Simulation summary

## Na6Mo10O33 (#2)
PBE0 results
PBE0 band gap: 5.14 eV

## SrCaHf7O16 (#146)
PBE0 results
PBE0 band gap: 6.89 eV

## RbKSiS3 (#12)
PBE0 results
PBE0 band gap: 4.59 eV

## LaMoO4 (#15)
PBE0 results
PBE0 band gap: 2.20 eV

## potassium hexabromohafnate (#14)
PBE0 results
PBE0 band gap: 5.27 eV